Q: What does r2SCAN+rVV10 on rescaled PBEsol geometries give for the (5 3 -1) surface plane of Ir (iridium) (#225) (off-cut from (110), not reconstructed) (remark: not checked against measurements)?
A: The E_surf is 3.6 J/m^2.

Task: estimate the r2SCAN+rVV10 result for the reaction Si2H6(g) → SiH3* + SiH3* (dissociative adsorption; SiH3 goes to the Ga atom and SiH3 to the As atom) at two top atoms that face each other across a trough (bare Ga and bare As) on clean GaAs(110) surface (1.35 nm² slab cell) (remark: not checked against measurements).
Answer: binding energy before reaction (negative if bound) -0.62 eV and reaction energy ΔE, separated reactants → product -0.40 eV

Q: What does harmonic transition-state theory on r2SCAN+rVV10//rev-vdW-DF2 give for the surface step SiCl3N(C(CH3)(NCH(CH3)2))(CH(CH3)2)* → SiCl3* + iPr-amd* on Ni/Si-terminated NiSi (010) (cell setting b < a < c) (iPr-amd: N,N'-diisopropylacetamidinate) (remark: the same calculation in rev-vdW-DF2 missed its lab check on barriers; the path may rise further; only an estimate, as no saddle converged)?
A: The base-10 logarithm of the per-site reverse rate constant in s⁻¹ at 300 °C and unit coverages is -11.4 and the log10 of the reactive sticking probability at 300 °C is -2.3.

Q: What does HISS give for a nickel-on-yttrium substitution (Ni_Y) in cubic yttrium oxide (Y site in a shell of 6 O, mean radius 2.28 Å, charge states +1 and 0 with net moments of 0 μB and 1 μB respectively) (remark: a lower electronic state was found; such values missed their lab check)?
A: The E(q = +1, Req of q = 0) − E(q = +1, Req of q = +1) is 1.61 eV, the Huang–Rhys factor S for relaxation in charge state +1 from the geometry of charge state 0 is 35, the ħΩ (charge +1, +1/0 configuration coordinate) is 43 meV, the E(q = 0, Req of q = +1) − E(q = 0, Req of q = 0) is 1.55 eV, the Huang–Rhys factor S for relaxation in charge state 0 from the geometry of charge state +1 is 45 and the ħΩ (charge 0, +1/0 configuration coordinate) is 31 meV.

Task: estimate the rev-vdW-DF2 result for the band of the Si-H stretch of SiH bonded to three Si (one mode per cell) at the reacting site before the step Si-H* + B2H6 → Si-B2H5* + H2 on Si(100)-(2×1) with the dangling bond of each dimer atom saturated by H (lateral cell size 1.2 nm²).
Answer: harmonic vibrational wavenumber ν̃ 2081 cm^-1

Q: What does r²SCAN give for Hf on Ga's site in Ga3AlP4 (P-43m) (an ordered alloy)?
A: The d_min(Hf–P), q = 0 is 2.50 angstrom and the Δr(Hf) from the lattice site, q = 0 is 0.02 angstrom.

Q: What does HSE06 on r2SCAN geometries give for an O atom (bonded to 2 In and 1 Ga; 3.39 Å from the defect) at an O vacancy with one H 2.0 Å away (charge -1; as H on metal; the missing O was bonded to 3 In; the metals nearest to the vacant site are In at 1.7 Å, In at 1.7 Å, In at 2.2 Å, Ga at 3.6 Å and Ga at 3.6 Å) in amorphous In-Ga-Zn oxide (In:Ga:Zn = 3:1:2) (remark: such values missed their lab check; a learned potential made the glass; metals trap two of the electrons, and in HSE06 such forms are almost never as stable as charge +1)?
A: The ¹⁷O quadrupole coupling constant (C_Q) is 5.97 MHz.

Q: What does r²SCAN give for a complex of one oxygen vacancy and 2 hydrogen atoms near the interface of orthorhombic-phase Hf0.5Zr0.5O2(100) on amorphous SiO2 (depth into orthorhombic Hf0.5Zr0.5O2 from interface 1: 1.8 Å) (remark: one site in one model; the defect moves or rebonds away from this site; the passivant doesn't stay bonded at the defect; not checked against measurements)?
A: The binding energy (positive if bound) relative to 2 free H atoms (Fermi level at the VBM of orthorhombic Hf0.5Zr0.5O2) is 8.80 eV and the binding energy (positive if bound) relative to 2 free H atoms (Fermi level at mid-gap of orthorhombic Hf0.5Zr0.5O2) is 4.35 eV.

Q: What does optB88-vdW//rev-vdW-DF2 give for an adlayer of acac on Al/Cu-terminated θ-CuAl2(101) (1.41 nm² cell, acac: acetylacetonate) (remark: not checked against measurements; the surface itself rearranges)?
A: The E_f/adsorbate (mean) at 4.3 per nm², gas references CH4, H2O and H2 is 3.76 eV.

Task: estimate the r2SCAN-D4//ωB97X-D3(BJ) result for the gas-phase protolysis WOF4 + (CH3)2NNH2 → WO(CH3N(CH3)NH)F3 + HF (remark: the same calculation in ωB97M-V missed its lab check on transition metals' reaction enthalpies).
Answer: enthalpy of reaction at 298 K 5.5 kJ mol⁻¹

Task: estimate the LAK on r2SCAN geometries result for an O atom (bonded to 2 Ga and 1 Zn; 2.78 Å from the defect) at an O vacancy holding two H (charge 0; as two H on metals; the missing O was bonded to 1 Ga and 2 Zn; nearest metals Ga at 1.9 Å, Zn at 1.9 Å, Zn at 2.1 Å, Zn at 3.1 Å and Ga at 3.3 Å) in amorphous 1:1:2 indium-gallium-zinc oxide (remark: such values missed their lab check; a learned potential made the glass).
Answer: ¹⁷O quadrupole coupling constant (C_Q) 5.11 MHz

Task: estimate the harmonic transition-state theory on r2SCAN+rVV10//rev-vdW-DF2 result for CH3CCH3* → CH3CCH2* + H*, Al/Cu-terminated η2-CuAl(001), axes b < c < a (remark: the same calculation in rev-vdW-DF2 missed its lab check on barriers).
Answer: decadic logarithm of the forward rate coefficient in s⁻¹ at 200 °C 3.9, decadic logarithm of the forward rate coefficient in s⁻¹ at 300 °C 5.6, decadic logarithm of the forward rate coefficient in s⁻¹ at 400 °C 6.8 and base-10 logarithm of the per-site reverse rate constant in s⁻¹ at 300 °C and unit coverages 5.2

Task: estimate the r2SCAN+rVV10 result for the etch step CH2F2(g) → CH2F (on 1 Cu) + F (on 1 Cu), with the surface's Cu-Cu and Cu-Cu formed (CH2F2 breaking its C-F bond) on bare Cu2O(111) (1.24 nm² cell) (remark: not checked against measurements; a higher saddle may lie on the way; the saddle covers only a later part of the step; the surface is metastable, as it has a lower form).
Answer: intrinsic activation barrier (referenced to the adsorbed reactants) 1.23 eV, barrier height relative to the separated reactants 0.82 eV and overall energy barrier (largest rise from any state to a later one) 1.23 eV

Task: estimate the r2SCAN+rVV10 result for the reaction Se-Se + H2 → Se-H + H-Se of one molecule with one Se-Se bond in amorphous GeSe2 (at one 2.35 Å bond picked as typical, with the attacked Se bonded to 1 Se and 1 Ge, and the leaving Se to 1 Se and 1 Ge at an angle of 94° to the bond, in the product) (remark: a learned potential made the glass).
Answer: q_Bader(attacked Se) -0.18 e, Bader charge on the leaving Se atom -0.16 e, Bader effective charge of the attacking H atom from the molecule -0.03 e and transferred-H Bader charge -0.02 e

Q: What does B3LYP-D4/C-PCM give for the breaking of the Ge-O bond in a cluster model of GeO2, Ge(OGeH3)2(OH)-OGeH3, on reaction with HF in the aqueous phase (associative attack at 1 molar etchant, with 3 more water molecules included explicitly) (remark: this method missed its lab check)?
A: The Gibbs energy change at 25 °C on going from the structure at the foot of the ωB97M-V barrier to the one at its top is 41.3 kJ mol⁻¹.

Task: estimate the r2SCAN on HSE06 geometries result for a carbon antisite on the silicon site adjacent to the silicon vacancy (C_Si–V_Si) in 3C-silicon carbide (#216) (3C polytype, charge -1, spin 3/2, about Cs symmetry, nucleus: Si with 4 C at 1.87 to 1.91 Å, 1.89 Å from the atom with the most spin, mean of 2 alike).
Answer: spin-up minus spin-down electron count in the atom's Voronoi cell 0.004 electrons

Task: estimate the HSE result for a Si dangling bond (backed by three N) with the Si replaced by P, near the interface of Si3N4 on the polar faces of Al0.25Ga0.75N (1.0 Å inside the a-Si3N4 layer, measured from interface 2 with the N-face (000-1) of Al0.25Ga0.75N) (remark: one site in one model).
Answer: total spin magnetisation in charge state 0 0.00 μB, nearest-neighbor distance of the P atom, to N, charge state 0 1.748 angstrom and IAO charge of the P atom, charge state 0 0.99 e

Task: estimate the transition-state theory on r2SCAN+rVV10 result for a single Rh adatom at a close-packed step of Au(100) (remark: this method missed its lab check on barriers; the adatom is metastable, as it's lower once it enters or rearranges the surface; functionals disagree on its spin).
Answer: edge-diffusion jump rate per path along the base of the step at 25 °C 640 s⁻¹, edge-diffusion jump rate per path along the base of the step at 100 °C 59000 s⁻¹, edge-diffusion jump rate per path along the base of the step at 250 °C 1e+07 s⁻¹ and edge-diffusion jump rate per path along the base of the step at 400 °C 1.8e+08 s⁻¹

Task: estimate the r²SCAN result for Sc at the coincidence interface of Cu(111) with Al-terminated α-Al2O3(0001) (one solute atom per 0.72 nm², matched at 13:4 surface cells, rotated by 13.9°, Al2O3 strained by -4.2% and -4.2%) (remark: not checked against measurements; an idealized interface, with no sites tried inside the Al2O3; the cell's two interfaces act on each other across the thin layer; the fracture surfaces are metastable).
Answer: free-surface segregation energy of a substitutional solute in copper, segregated to the Cu fracture surface (negative if bound) -0.96 eV

Q: What does HSE06 on r2SCAN geometries give for a Zn atom (neighbours O at 1.88, 1.98 and 2.27 Å; nearest metal Zn at 2.66 Å; 2.97 Å from the defect) with the most spin in its sphere at an O vacancy holding one H (charge 0; as H on metal; the missing O was bonded to 1 Ga and 3 Zn; nearest metals Zn at 1.9 Å, Zn at 2.1 Å, Ga at 2.1 Å, Zn at 3.0 Å and Ga at 3.3 Å) in amorphous Ga-Zn-O with Ga:Zn = 1:1 (remark: not checked against measurements; a learned potential made the glass; the structure isn't a minimum in HSE06; it may ionize in a larger cell; the isotropic part lacks core polarization; this form is never the stable one in HSE06)?
A: The isotropic ⁶⁷Zn hyperfine coupling constant is 613 MHz, the smallest-magnitude principal value of the ⁶⁷Zn hyperfine tensor is 604 MHz, the intermediate-magnitude ⁶⁷Zn A-tensor principal component is 605 MHz and the zinc-67 principal hyperfine parameter A of largest magnitude is 630 MHz.

Task: estimate the binary-encounter-Bethe (BEB) theory on G0W0 levels//ωB97X-D3(BJ) result for gaseous SnClBr3 (name: tribromochlorotin) (remark: not checked against measurements).
Answer: 100 eV total electron ionisation (EI) cross-section 17.8 Å², 200 eV total electron ionisation (EI) cross-section 13.2 Å², 500 eV total electron ionisation (EI) cross-section 7.37 Å² and 1000 eV total electron ionisation (EI) cross-section 4.36 Å²

Q: What does HSE give for an iron interstitial (Fe_i) in luzonite Ga3AlAs4 (ordered phase of the alloy) (remark: a lower state may be missing; a charge may not be stable; this method missed its lab check on levels)?
A: The zero-phonon transition energy for electron capture by the q = +2 defect is 1.44 eV, the lattice reorganization energy λ (e⁻ capture, initial q = +2) is 0.31 eV, the Eem (radiative e⁻ capture, initial charge +2) is 1.13 eV and the spectral width of the emission at room temperature (e⁻ capture, initial q = +2) is 0.30 eV.

Task: estimate the HISS result for one H sitting in an O vacancy of amorphous Ga-Sn oxide having Ga:Sn = 1:1 (EF = CBM, chemical-potential references ½O2, ½H2) (remark: a learned potential made the glass; not checked against measurements; some of its traps are shallow in r2SCAN, and may ionise in a larger cell; at some sites another trap is over 1 eV lower).
Answer: site-to-site standard deviation of the formation energy in charge state -1 0.73 eV

Task: estimate the r²SCAN result for a Zn atom (neighbours O at 1.94 and 1.95 Å; H at 1.75 Å; nearest metal Zn at 2.67 Å; 1.56 Å from the defect) at an O vacancy holding one H (charge -1; as H on metal; the missing O was bonded to 1 In and 2 Zn; nearest metals Zn at 1.6 Å, Zn at 1.8 Å, In at 1.8 Å, In at 2.8 Å and Zn at 2.8 Å) in amorphous In-Ga-Zn oxide (In:Ga:Zn = 1:1:4) (remark: not checked against measurements; a learned potential made the glass; metals trap two of the electrons, and in HSE06 such forms are almost never as stable as charge +1; without the cell's charged background, about 0.2 eV higher per unit of positive charge; with the core hole its sign may differ).
Answer: initial-state Zn 1s core-level binding energy shift relative to the Zn average in the defect-free film 1.20 eV and initial-state chemical shift of the Zn 1s XPS binding energy from the same atom's defect-free value 1.31 eV

Q: What does HSE give for an osmium-on-germanium substitution (Os_Ge) in tetragonal germanium dioxide (total magnetic moment 3 μB for q = +1 and 2 μB for q = 0) (remark: the spin is unsure; such values missed their lab check)?
A: The spectral width of the emission at T = 0 K (e⁻ capture, initial q = +1) is 0.54 eV and the emission bandwidth at 0 K for hole capture by a center of charge 0 is 0.54 eV.

Task: estimate the r²SCAN result for YPt2Si2 (#139) (remark: not checked against measurements; the lattice has imaginary phonons at 295 K in one or more functionals).
Answer: Y s-orbital share of the PDOS at EF 2 %, Y-p fraction of the projected DOS at the Fermi energy 1 %, Y d contribution to the projected density of states at the Fermi level 25 %, Pt s-orbital share of the PDOS at EF 3 %, Pt-p fraction of the projected DOS at the Fermi energy 3 % and Pt d contribution to the projected density of states at the Fermi level 38 %

Q: What does r²SCAN give for tetragonal (P42/nmc) Hf0.5Zr0.5O2 co-doped with 6.25 at.% Al and 6.25 at.% Ta (cation basis) (-2% biaxial strain relative to the polar phase's (001) plane, lowest-energy orientation for this phase, one Hf14Zr14Al2Ta2O64 SQS cell) (remark: the same calculation in r2SCAN+rVV10 missed its lab check; the tetragonal cell is distorted, and is tetragonal only on average)?
A: The ΔE vs. polar Pca21 film is 10.7 meV per formula unit.

Task: estimate the RPBE + transition-state theory with a kT/h prefactor result for a trivalent silicon defect bonded to three carbon atoms near the interface of SiO2 on the polar faces of 4H-SiC (0.8 Å into the 4H-SiC from interface 1, the Si face, (0001), of 4H-SiC against SiO2, total charge 0, reaction: Si• + H2S → Si-SH + H) (remark: one path at one site in one model; more than one step, with one saddle converged; not checked against measurements).
Answer: log₁₀ of the forward reaction rate (s⁻¹) including zero-point energy at 125 °C -6.2 and log₁₀ of the forward reaction rate (s⁻¹) including zero-point energy at 400 °C 1.8

Q: What does rev-vdW-DF2 give for the reaction Ru(dmbd)(CO)3* → Ru(dmbd)(CO)2* + CO* on Al-terminated RuAl(100) precovered with 1.9 CH3CH(CH2)CH3 per nm² (1.61 nm² cell, dmbd: 2,3-dimethylbutadiene) (remark: this method missed its lab check on clean surfaces' barriers; the saddle has no imaginary mode on a rigid slab; any barrier to entering the layer is left out)?
A: The transition-state energy referenced to the vapour-phase reactant is -0.89 eV.

Task: estimate the ωB97M-V//ωB97X-D3(BJ) result for gaseous BF3(OH2) (name: aquatrifluoroboron).
Answer: O 2p weight in the excess-electron MO of the fragmented anion 73 %, F 2p weight in the excess-electron MO of the fragmented anion 15 %, H 1s weight in the excess-electron MO of the fragmented anion 10 % and excess-electron orbital RMS radius, dissociated anion 1.5 angstrom

Q: What does PBEsol molecular dynamics give for a recoiling Ga atom in GaSb (F-43m) (bonded to 4 Sb, 144-atom cell at 0 K, kicked along [0.27 -0.77 1], 48° from pointing at a bonded neighbour, on a line that passes 1.1 Å from the Ga atom 4.2 Å ahead) (remark: not checked against measurements)?
A: The displacement threshold energy Ed for creating a stable defect of any kind is 6.61 eV.

Task: estimate the HSE06+rVV10 on r2SCAN+rVV10 geometries result for one Ta atom on free-standing monolayer h-BN with a single B vacancy, at 6% biaxial tension (remark: the same calculation in r2SCAN+rVV10 missed its lab check).
Answer: ΔE at the most stable site, relative to an adatom on the defect-free sheet -11.61 eV and relative energy of the pass-through transition state (zero: adatom on pristine sheet) -11.60 eV